cubic In$_2$O$_3$ (indium sesquioxide) (Ia$\bar{3}$), bixbyite-type structure, in tension along [111], other stresses relaxed; r²SCAN; In-O bond length (most elongated bond of this type) under a tensile strain of 0%: 2.228 Å; In-O bond length (most elongated bond of this type) under a tensile strain of 1%: 2.247 Å; In-O bond length (most elongated bond of this type) under a tensile strain of 2.5%: 2.276 Å; In-O bond length (most elongated bond of this type) under a tensile strain of 5%: 2.335 Å; In-O bond length (most elongated bond of this type) under a tensile strain of 7.5%: 2.410 Å; In-O bond length (most elongated bond of this type) under a tensile strain of 10%: 2.507 Å